Q: What does optB88-vdW on rev-vdW-DF2 geometries give for an ordered monolayer of the silanetriol C11H27NO3Si (O-H* + R-Si(OH)3 → O-Si(OH)2R* + H2O, R = 11-aminoundecyl) on OH-terminated α-cristobalite SiO2(101) (single silanols, 4.9 nm⁻²) (remark: this kind of calculation missed its lab check; the silanes aren't cross-linked)?
A: The packing density with the lowest energy per molecule (out of 2.45 and 4.9) is 2.45 molecules/nm².

Q: What does DFT (r2SCAN) give for the Zn_Al defect in alpha-Al2O3 (#167) (minimum-energy configuration at every charge state) (remark: not checked against measurements)?
A: The lowest principal value of the elastic dipole (positive if it expands the crystal) (charge -1, Fermi level at the valence band top) is 2.3 eV, the middle principal value of the elastic dipole (positive if it expands the crystal) (charge -1, Fermi level at the valence band top) is 12.5 eV and the highest principal value of the elastic dipole (positive if it expands the crystal) (charge -1, Fermi level at the valence band top) is 12.5 eV.

Task: estimate the r2SCAN+rVV10 result for Ti adatom on free-standing 1H-MoS2 monolayer with a Mo monovacancy (remark: this method missed its lab check).
Answer: binding energy (at its deepest site, against the free atom, positive if bound) 12.65 eV, energy relative to bulk Ti (at its deepest site) -7.77 eV and energy relative to an adatom on the pristine sheet (at its deepest site) -10.20 eV

Q: What does scalar-relativistic MP2 give for the isolated neutral C–Ge diatomic system (lowest electronic state found, relative to the separated-atom limit) (remark: not checked against measurements)?
A: The interaction energy (1.5 Å apart) is -1.999 eV.

Task: estimate the DFT-PBEsol result for the Σ65 (740)[001] symmetric tilt grain boundary in fcc Rh (remark: the same calculation in r2SCAN missed its lab check).
Answer: grain boundary energy 1.762 J/m²

Q: What does r2SCAN+rVV10//rev-vdW-DF2 give for the bond-breaking step that turns adsorbed CH3O into adsorbed CH3 plus oxygen adatom on N/Ti-terminated TiN(100) (remark: the same calculation in rev-vdW-DF2 missed its lab check; a structure isn't fully relaxed)?
A: The activation barrier from the adsorbed reactant is 2.01 eV.

Q: What does DD-r2SCAN give for the As_O defect in monoclinic HfO2 (3-coordinate O site, mean O–Hf bond length 2.08 Å, spin-only moments 0 μB (charge +3) and 1 μB (charge +2), charge +3 in a higher-lying local minimum) (remark: it has rearranged away from the named sites; one charge is never the lowest (negative U); such values missed their lab check)?
A: The emission width at 0 K (electron capture at charge +3) is 0.45 eV.

Task: estimate the DFT (r2SCAN) result for two H sitting in one O vacancy of amorphous In-Ga oxide having In:Ga = 3:1 (remark: a learned potential made the glass; not checked against measurements; the RPA puts such levels lower in energy).
Answer: standard deviation over sites of the transition level (+2/0) 0.16 eV and standard deviation over sites of the transition level (+2/0, after any downhill hop at each charge) 0.14 eV

Q: What does LAK on r2SCAN geometries give for an O atom (bonded to 3 In and 1 Zn at 1.95 to 2.23 Å) (the higher in coupling of 2 such) in amorphous In-Ga-Zn oxide (In:Ga:Zn = 10:1:1) (defect-free, quenched sample 2) (remark: such values missed their lab check; a learned potential made the glass)?
A: The quadrupole coupling C_Q of ¹⁷O is -0.56 MHz.

Task: estimate the r2SCAN+rVV10 result for the reaction Si-C + HF → Si-F + H-C of one molecule with one Si-C bond in organosilicate glass (SiCOH) with CH2 as a quarter of its bridges (modelled as Si32C16O48H32) (at one 1.85 Å bond picked as typical, with the attacked Si bonded to 2 O and 2 C, and the leaving C to 2 H and 2 Si at angles of 105°, 109° and 118° to the bond) (remark: not checked against measurements; the glass is a bond-switching model).
Answer: energy of the molecule beside the bond before it reacts (relative to the free gas and the empty glass) -0.56 eV

Q: What does DFT (r2SCAN) give for the C_i defect in ScAl7N8 (#8) (ordered alloy)?
A: The Bader charge of the C atom (defect charge -2) is -1.88 e.

Task: estimate the r2SCAN + T-matrix and Boltzmann transport result for the Na_Sn defect in rutile SnO2 (#136) (-3 charge state, excluding phonon scattering by free carriers, isotropic average) (remark: this method missed its lab check on dopants that give free carriers; the defect's scattering is probably a little low; the change in the bonds probably reaches beyond the atoms calculated).
Answer: lattice thermal conductivity at 300 K (1e17 defects/cm³) 47.1 W/(m K), lattice thermal conductivity at 300 K (1e18 defects/cm³) 46.9 W/(m K), lattice thermal conductivity at 300 K (1e19 defects/cm³) 44.7 W/(m K), lattice thermal conductivity at 300 K (1e20 defects/cm³) 33.0 W/(m K) and lattice thermal conductivity at 300 K (1e21 defects/cm³) 14.9 W/(m K)

Task: estimate the r2SCAN + T-matrix and Boltzmann transport result for the H_C defect in cubic diamond (C) (defect charge +1, H in a relaxed off-site position, scattering by free carriers excluded, 1e20 defects per cm³) (remark: this method missed its lab check on dopants that give free carriers).
Answer: reduction of the lattice thermal conductivity at 300 K 72 % and added thermal resistivity at 300 K 1.1 m K/kW

Q: What does PBEsol ΔSCF on r2SCAN+rVV10 geometries give for a surface Zn atom (bonded to 3 O, and to C of the adsorbate; 0.9 Å below the adsorbate-free surface's top heavy atom) beside intact adsorbed GaEt3 on bare a-InGaZnO4 (at a coverage of 0.86/nm²) (remark: its lab check passed, but had no case like this; one small patch, and a learned potential made the glass; partly dissociated, with a bond stretched by over 18%; its calibration, in a metal, may not carry over; at best metastable, as a reacted form is lower)?
A: The core-level Zn 2p3/2 binding energy (from the vacuum level of the adsorbate-free surface, calibrated to one measured line) is 1027.51 eV.

Task: estimate the r2SCAN+rVV10 result for tetragonal (P42/nmc) ZrO2 with S on 3.12% of the anion sites (fully relaxed Zr32O62S2 supercell) (remark: not checked against measurements; the tetragonal cell is distorted, and is tetragonal only on average).
Answer: computed band gap (counting any defect levels) 3.2 eV

Task: estimate the transition-state theory with Eckart tunneling on ωB97M-V//ωB97X-D3(BJ) (ωB97X-V for some structures) result for the gas-phase reaction MoCl5 + Si(NH2)4 → Mo(NHSi(NH2)3)Cl4 + HCl (second reactant: a molecular model of an amino group; surface modeled: silicon nitride) (remark: not checked against measurements; another of the model's groups binds in the highest saddle, which may lie too low; overstated, as the saddle lies below the reactants).
Answer: log10 of the rate constant in cm³ molecule⁻¹ s⁻¹ (100 °C, high-pressure limit) -14.2, log10 of the rate constant in cm³ molecule⁻¹ s⁻¹ (200 °C, high-pressure limit) -14.6, log10 of the rate constant in cm³ molecule⁻¹ s⁻¹ (300 °C, high-pressure limit) -14.9 and log10 of the rate constant in cm³ molecule⁻¹ s⁻¹ (400 °C, high-pressure limit) -15.1

Q: What does r2SCAN+rVV10//rev-vdW-DF2 give for the reaction H2* → 2 H* on Ru(0001) precovered with 0.6 cymene per nm² (1.59 nm² cell, cymene: p-cymene) (remark: not checked against measurements)?
A: The reaction energy (each species adsorbed separately) is -0.67 eV.

Q: What does HSE06 on r2SCAN geometries give for an In atom (bonded to 6 O; 3.84 Å from the defect) at an O vacancy holding one H (charge -1; as H on metal; the missing O was bonded to 2 In and 2 Zn; nearest metals In at 1.3 Å, In at 1.7 Å, In at 2.8 Å, Zn at 3.8 Å and Ga at 3.8 Å) in a-In–Ga–Zn–O with cation ratio In:Ga:Zn = 3:1:2 (remark: such values missed their lab check, which had only other elements; a learned potential made the glass; metals trap two of the electrons, and in HSE06 such forms are almost never as stable as charge +1)?
A: The quadrupole coupling C_Q of ¹¹⁵In is -170 MHz.

Q: What does DFT (r2SCAN) give for CoSi2 (Fm-3m) (fluorite-type structure, under a constant hydrostatic tension of 2 GPa, in tension along [111], other stresses relaxed, stress and strain counted from the hydrostatic state) (remark: the structure may change to another form before the highest stress)?
A: The transverse strain (perpendicular to the load and to [1-10], at 9.4% tensile strain) is -2.8 %, the transverse strain (perpendicular to the load and to [1-10], at 10% tensile strain) is -3.0 %, the transverse strain (perpendicular to the load and to [1-10], at 12.5% tensile strain) is -3.5 %, the transverse strain (perpendicular to the load and to [1-10], at 15% tensile strain) is -3.9 %, the transverse strain (perpendicular to the load and to [1-10], at 17.5% tensile strain) is -4.2 % and the transverse strain (perpendicular to the load and to [1-10], at 20% tensile strain) is -4.5 %.

Q: What does ωB97M-V/SMD//B3LYP-D4 with 12 explicit outer waters give for the aqueous equilibrium [Fe(H2O)6]³⁺ + C2H4N4 ⇌ [Fe(C2H5N4)(OH)(H2O)4]³⁺ + H2O (ligand, in any protonation state: 3-amino-1,2,4-triazole) (remark: this method missed its lab check; the method's mean absolute error on like measurements is 1.8 log units)?
A: The log10 of the binding constant at 25 °C is 1.0 and the standard Gibbs energy of reaction at 25 °C is -5.8 kJ/mol.

Task: estimate the PBE0-D3(BJ)//ωB97X-D3(BJ) result for the gas-phase dissociative electron attachment e⁻ + ZrEtCl3 → ZrEtCl2⁻ (rearranged) + Cl (remark: not checked against measurements; a ground state's spin is unsure).
Answer: thermochemical threshold energy at 0 K 4.14 eV

Task: estimate the ωB97M-V/C-PCM//B3LYP-D4 result for Si-O bond breaking by HF(aq) in SiO2 modeled as a Si(OSiH3)2F-OSiH3 cluster (1 M etchant, 3 more waters treated explicitly, associative channel) (remark: this method missed its lab check).
Answer: Gibbs energy of the reactant complex relative to the separated reactants (25 °C) 34.7 kJ/mol, Gibbs energy of the first transition state relative to the separated reactants (Si-F forms and H transfer, 25 °C) 52.9 kJ/mol, Gibbs energy of the intermediate relative to the separated reactants (adduct, 25 °C) 44.5 kJ/mol, Gibbs energy of the second transition state relative to the separated reactants (Si-O breaks and H transfer, 25 °C) 47.2 kJ/mol and Gibbs energy of the product complex relative to the separated reactants (25 °C) 35.0 kJ/mol

Task: estimate the ωB97M-V//ωB97X-D3(BJ) result for the gas-phase dissociative ionization e⁻ + CH2=C=O → CH2C + O⁺ + 2 e⁻ (parent molecule: ketene) (remark: unsure, as CCSD(T) disagrees).
Answer: thermochemical threshold energy at 0 K 21.06 eV

Q: What does r2SCAN-D4/SMD//B3LYP-D4 give for the aqueous cleavage of the Si-N bond of Si(OSiH3)3-NHSiH3 (a cluster model of silicon oxynitride) by HF with H3O⁺ (3 further explicit waters, etchant at 1 mol/L, its parts already together, associative path) (remark: this method missed its lab check; the change with temperature is unreliable; ωB97M-V's Si-N barriers are far below those from measured etch rates)?
A: The log10 of the Eyring rate per bond in s⁻¹ (80 °C, 1 mol/L of preassociated etchant) is 5.3.

Q: What does LAK + Boltzmann transport with a constant mean free path give for YNb6Sn6 (#191) (after r2SCAN structural relaxation) (remark: not checked against measurements)?
A: The transverse orbital magnetoresistance Δρ/ρ (averaged over three axes, with field times mean free path at 100 T nm) is 4.5 %, the transverse orbital magnetoresistance Δρ/ρ (averaged over three axes, with field times mean free path at 1000 T nm) is 54 %, the longitudinal orbital magnetoresistance Δρ/ρ (averaged over three axes, with field times mean free path at 100 T nm) is 2.0 % and the longitudinal orbital magnetoresistance Δρ/ρ (averaged over three axes, with field times mean free path at 1000 T nm) is 19 %.

Task: estimate the DFT (LDA) result for TiO2 (rutile) ((101) layer strained to match RuO2 in plane, space group P21/c, indexed on the ideal rutile cell, single domain, fixed lattice vectors, 0 K) (remark: the same calculation in r2SCAN+rVV10 missed its lab check; functionals disagree over twofold along one direction; undoped rutile TiO2 comes out much too soft).
Answer: mean static permittivity 183, static permittivity normal to the film 253, static permittivity along a 192, static permittivity along b 125 and static permittivity along c 232

Q: What does rev-vdW-DF2 give for SiI3OCH(CH2N(CH3)2)(CH3)* on NiSi(111) (Ni/Si termination)?
A: The longest Si-I bond length within the adsorbate is 2.54 Å.

Task: estimate the hybrid DFT (HSE06) result for an N dangling bond (backed by two Si) near the interface of Si3N4 on the polar faces of Al0.25Ga0.75N (3.3 Å into the amorphous Si3N4 from interface 1, the metal face, (0001), of Al0.25Ga0.75N against Si3N4) (remark: one site in one model; this method missed its lab check).
Answer: isotropic N-14 hyperfine coupling of the atom with the most spin (charge state 0) 25.1 MHz

Q: What does DFT (LDA) give for Ruddlesden-Popper Ca3Ti2O7 (stress-free, space group Cmc21, the ideal Ruddlesden-Popper cell's axes a ≤ b) (remark: not checked against measurements; the cell is polar, so this may be a frozen ferroelectric's response)?
A: The ionic polarization from formal charges is 12.8 μC/cm².

Task: estimate the r2SCAN with spin–orbit coupling result for Heusler LiAg2In (Fm-3m) (r2SCAN structure).
Answer: ballistic conductance per area (across the (001) plane) 0.797 ×10¹⁵ S/m², ballistic conductance per area (across the (110) plane) 0.770 ×10¹⁵ S/m² and ballistic conductance per area (across the (111) plane) 0.797 ×10¹⁵ S/m²

Q: What does LAK + Boltzmann transport with a constant mean free path give for LuTl3 (#221) (after r2SCAN structural relaxation) (remark: the same calculation in r2SCAN missed its lab check)?
A: The apparent carrier density from the size of the mean Hall coefficient at 295 K is 58.5 ×10²² cm⁻³ and the Hall mobility at 295 K per nm of mean free path is 0.100 cm²/(V s).

Task: estimate the G0W0 from r2SCAN + r2SCAN relaxation energies result for the Ni_i defect in zinc blende GaP (#216) (remark: a lower state may be missing; less sure for a partly filled d or f shell; not converged with the cell's size; not checked against measurements).
Answer: transition level above valence band (+1/0) 0.59 eV